Relaxed structures from a DFT study of the gas-phase reaction Hf(MeCp)2(CH3)2 + cyclo[OSiH2OSiH2OSiH2] → Hf(OSiH2OSiH2OSiH2(cyclo[C(CH3)CHCHCHCH]))(MeCp)(CH3)2; second reactant: a molecular model of a siloxane ring of three Si, surface modeled: silica

They can include metastable forms and fragments. Learned potentials proposed many of the starting structures.

A free molecule (14 C, 26 H, 1 Hf, 3 O and 3 Si atoms, singlet), relaxed in ωB97X-D3(BJ):
47
pbc="F F F"
Hf -1.534 -0.104 -1.581
C -2.26 -0.383 -3.667
H -3.055 0.327 -3.952
H -1.401 -0.207 -4.343
H -2.634 -1.401 -3.877
C -0.668 1.947 -1.747
H -1.436 2.655 -2.112
H 0.129 1.91 -2.515
H -0.221 2.377 -0.837
C 3.99 0.406 2.601
H 3.874 -0.59 3.054
H 5.04 0.519 2.287
H 3.784 1.157 3.379
C 3.052 0.577 1.407
Si 1.232 0.408 1.933
H 0.378 0.594 0.744
H 0.914 1.412 2.981
O 0.935 -1.057 2.617
Si 0.95 -2.636 2.2
H 2.355 -3.109 2.132
H 0.187 -3.374 3.228
O 0.227 -2.868 0.761
Si 0.449 -2.815 -0.866
H -0.343 -3.934 -1.433
H 1.893 -3.003 -1.157
O -0.071 -1.409 -1.467
C 3.102 -0.404 0.286
H 3.225 -1.481 0.422
C 2.921 0.254 -0.894
H 2.829 -0.209 -1.878
C 2.833 1.68 -0.629
H 2.669 2.448 -1.387
C 2.961 1.893 0.713
H 2.939 2.856 1.229
C -2.505 2.111 1.064
H -1.485 2.073 1.473
H -2.564 2.968 0.378
H -3.196 2.297 1.902
C -2.866 0.83 0.367
C -3.772 0.688 -0.717
H -4.264 1.511 -1.238
C -3.907 -0.69 -1.024
H -4.524 -1.112 -1.817
C -3.076 -1.414 -0.134
H -2.935 -2.496 -0.114
C -2.431 -0.479 0.718
H -1.723 -0.726 1.509
